First-principles data

At the HSE06 level, Ca2Ge7O16 (P-4b2) shows a calculated band gap of 5.1 eV. When it is measured, the optical gap is 5.5 eV (powder, diffuse reflectance).
According to r2SCAN+rVV10, the (20-1) surface of In31NbTe16Se32 (Cm) has a surface energy of 0.5 J/m².
According to r²SCAN, Li3GdS3 (P-31m, trigonal) has a calculated band gap of 3.0 eV.
According to r2SCAN+rVV10, Li2CdCl4 (Imma, orthorhombic) has a formation energy of -1.8 eV per atom.
According to r²SCAN, CdTi(BO3)2 (R-3, rhombohedral) has a net magnetic moment of 0.0 μB per atom.
According to r²SCAN, Tb2PdAg(211) (Fm-3m, cubic) has a surface energy of 1.1 J/m².
According to HSE06, ZnGa2O4 (Imma) has a calculated band gap of 3.4 eV.
At the r²SCAN level, rock-salt InAs shows a shear modulus of 33 GPa and a Young's modulus of 86 GPa. In the lab, InAs (F-43m) shows a shear modulus of 28 GPa and a Young's modulus of 74 GPa.
At the r2SCAN+rVV10 level, EuZn2Sn2 (P4/nmm, tetragonal) shows a volume of 23 Å³ per atom.
According to r²SCAN, Sc16Cu32Ga15P (Im-3m, cubic) has a density of 6.92 g/cm³, an energy above competing phases of 53 meV/atom, a cohesive energy of 4.07 eV/atom and a states at Fermi level of 0.32 per eV per atom.
According to r²SCAN, Ba2AgZn3(111) (Fmmm, orthorhombic) has a work function of 2.5 eV.
According to r2SCAN+rVV10, ordered K0.5Na2.5P (Immm, orthorhombic) has a formation energy of -0.4 eV per atom.
At the r2SCAN+U level, double perovskite Sr2CuTeO6 shows a density of 6.11 g/cm³ and an energy above competing phases of -12 meV/atom.
At the the study of a defect (r2SCAN+rVV10, against HSE06's band edges, with one trapped carrier's self-interaction removed) level, substitutional sodium on the calcium site in CaAl2Br8 (C2/m, monoclinic) shows a defect's formation energy in mid-gap, under the growth that favours it of 0.36 eV and a defect's formation energy in mid-gap on its cheapest site, under the growth that favours it of 0.36 eV.
According to r2SCAN+rVV10, InSn2Te3 (P-3m1, trigonal) has a density of 6.59 g/cm³, an energy above competing phases of 28 meV/atom, a cohesive energy of 3.16 eV/atom and a states at Fermi level of 0.34 per eV per atom.
According to r2SCAN+D4, TaTe5(041) (Cmcm, orthorhombic) has a work function of 4.4 eV.
According to r²SCAN, the (011) surface of Bi8In4Nb3ReO28 (P1) has a surface energy of 0.7 J/m².
According to RPBE, BaSrIr(001) (P2_1/m, monoclinic) has an adsorption energy of H by RPBE of -0.57 eV, an adsorption energy of CO by RPBE of -0.726 eV and an adsorption energy of H less that of CO by RPBE of 0.16 eV.
At the HSE06 with spin-orbit coupling level, ordered CuGaTe1.5S0.5 (C2, monoclinic) shows an excess of the least direct gap over the band gap by HSE06 with spin-orbit coupling of 0.00 eV and a narrowing of HSE06's band gap by spin-orbit coupling of 0.16 eV.
According to r²SCAN, B20 CoGe(110) (P2_13, cubic) (NM calculation) has a surface energy of 1.3 J/m².
According to HSE06, ordered Ge0.5Si0.5O2 (P3_121, trigonal) has a volume of 13 Å³ per atom.
At the r2SCAN+rVV10 level, Ag2BeSiSe4(121) (I-4, tetragonal) shows a surface energy of 0.6 J/m².
According to r²SCAN, delta-Ni2Si(210) (remark: on (210), C next to Ni, O to Ni and Si) has an energy of CO2's fragments side by side in r2SCAN of -1.03 eV.
According to r²SCAN, a neutral Ni vacancy in Fe3Ni2 (P4/mmm) has a change of the net moment by a vacancy of -0.19 μB.
According to r²SCAN, YS2 (C2/m) has a formation energy of -2.0 eV per atom.
According to r2SCAN+rVV10, TlCu2Te3(101) (Cc, monoclinic) has a surface energy of 0.5 J/m².
According to r2SCAN+rVV10, Sc10Ge3Sb3 (P-62m, hexagonal) has a formation energy of -0.9 eV per atom.
At the r²SCAN level, orthorhombic RuB2(110) shows a surface energy of 2.2 J/m².
According to r²SCAN, Be31CoO32 (Fmm2, orthorhombic) (remark: the magnetic order is undecided) has a largest atomic moment of 2.33 μB, a magnetisation of 0.08 T and a lead of parallel spins over the best other order of 0.0 meV per magnetic atom.
According to r²SCAN, MgRh2Sb (Fm-3m) has a largest atomic moment of 0.39 μB, a magnetisation of 0.15 T, a size of the spin polarisation at Fermi level of 2 % and a lead of parallel spins over the best other order of 12 meV per magnetic atom.
At the r²SCAN level, Sr2Cu6As5 (I4/mmm) shows a formation energy of -0.5 eV per atom.
According to HSE06, Hg8Cd7RhO16 (C2/m) has a density of 8.80 g/cm³.